Computed values

r2SCAN predicts that MnPdZn2 (Fm-3m) has a lightness (L*) of 77, an a* (CIELAB colour) of 8, a CIELAB yellow-blue coordinate b* of 24 and a chroma in the CIE L*a*b* colour space of 25.
r2SCAN gives Y4Ru2In5 (P2/m) a lightness (L*) of 79, an a* (CIELAB colour) of 2, a CIELAB yellow-blue coordinate b* of 9 and a chroma in the CIE L*a*b* colour space of 9.
r2SCAN predicts that LaYMg2Ag4 (R-3m) has a lightness (L*) of 79, an a* (CIELAB colour) of 2, a CIELAB yellow-blue coordinate b* of 7 and a chroma in the CIE L*a*b* colour space of 8.
r2SCAN gives Rh4PtGa5 (P4/mmm) a lightness (L*) of 73, an a* (CIELAB colour) of 3, a CIELAB yellow-blue coordinate b* of 2 and a chroma in the CIE L*a*b* colour space of 3.
r2SCAN predicts that YRhAgIn (F-43m) has a lightness (L*) of 74, an a* (CIELAB colour) of 3, a CIELAB yellow-blue coordinate b* of 5 and a chroma in the CIE L*a*b* colour space of 6.
r2SCAN gives ScGeSi (Cmcm) a lightness (L*) of 78, an a* (CIELAB colour) of 3, a CIELAB yellow-blue coordinate b* of 0.00 and a chroma in the CIE L*a*b* colour space of 3.
r2SCAN predicts that Zr5ZnSb3 (P63/mcm) has a lightness (L*) of 76, an a* (CIELAB colour) of 1, a CIELAB yellow-blue coordinate b* of 8 and a chroma in the CIE L*a*b* colour space of 8.
r2SCAN predicts that Sc2Au8Zn (Immm) has a lightness (L*) of 80, an a* (CIELAB colour) of 1, a CIELAB yellow-blue coordinate b* of 5 and a chroma in the CIE L*a*b* colour space of 6.